| crystal | space group | case | theory | remark | result | lab value |
|---|---|---|---|---|---|---|
| orthorhombic tantalum pentoxide | Cmmm, No. 65 | (010) slab, 13.1-Å-thick slab | DFT (PBEsol) | - | electron affinity 4.99 eV | Ta2O5 (phase not stated): electron affinity 3.3 eV |
| tetragonal magnesium germanium phosphide | I4̄2d, No. 122 | - | DFT (PBEsol) | - | cell volume per atom 22.0 A^3/atom | - |
| monoclinic TiSiGe | P2/c, No. 13 | neutral missing silicon atom, 24-atom supercell, referenced to the pure elements | PET-OMAD-S (machine-learned potential) | - | E_f 2.12 eV | - |
| In2Al3P5 | Imm2 | - | DFT (PBEsol) | - | a-axis lattice constant 3.979 Å; lattice constant b 19.89 Å; unit-cell edge length c 5.624 Å; ρ_calc 3.474 g cm⁻³; average nearest-neighbor distance 2.399 Å; shortest interatomic contact 2.366 Å | - |
| orthorhombic Mn₂FeCo₃P₃ | Amm2, No. 38 | - | DFT (PBEsol) | - | net magnetic moment μ 0.88 μ_B/atom | - |
| ilmenite-type lithium niobate | R3̄, No. 148 | magnesium dopant on a lithium site, on 1 of 8 sublattice sites | DFT (PBE) | - | total spin moment per cell 0.999 μ_B; highest spin moment of any atom 0.122 μ_B | - |
| tolbachite (copper(II) chloride) | - | freestanding sheet, 2L | DFT-LDA | - | net magnetic moment μ 0.00 μ_B/atom | - |
| rutile vanadium dioxide | - | (100) slab, 4.6-Å-thick slab | DFT (PBEsol) | doubtful | calculated band gap 0.00 eV | bulk VO2 (monoclinic): band gap 0.7 eV (semiconducting phase below 67 C) |
| tetragonal InAl₂PAs₂ | I4̄m2, No. 119 | (100) slab, 4.1-Å-thick slab | DFT-LDA | - | electron affinity 3.97 eV | - |
| FeB-type titanium monosilicide | - | aluminum dopant on a silicon site, on 1 of 16 sublattice sites | MACE-MPA-0 (machine-learned potential) | - | substitution energy E_sub 0.92 eV | - |
| Re2C | P63/mmc | - | r2SCAN meta-GGA | - | cell volume per atom 11.5 A^3/atom | - |
| FeCo3B2 | Fmm2 | (110) surface, 7.3 Å film | DFT (PBE) | - | net magnetic moment μ 0.93 μ_B/atom | - |
| monoclinic HfZr₃Ge₂Si₆ | C2, No. 5 | - | DFT (PBEsol) | - | ΔEf -0.64 eV/atom | - |
| triclinic HfNbTi₂O₈ | P1, No. 1 | neutral titanium self-interstitial, 36-atom supercell, referenced to the pure elements | r2SCAN meta-GGA | doubtful: it includes the strain energy of another functional's geometry | E_f 0.40 eV | - |
| TiSnS₂Se₂ | - | bismuth dopant on a tin site in a sheet, 25% Bi-doped | r2SCAN meta-GGA | - | electronic DOS in a window of about ±0.4 eV centered on the Fermi energy 0.247 states/eV per atom | - |
| trigonal Cu₂InAlO₄ | P3̄m1, No. 164 | - | PBE+D3 | - | conduction-band effective mass 0.55 m₀ | - |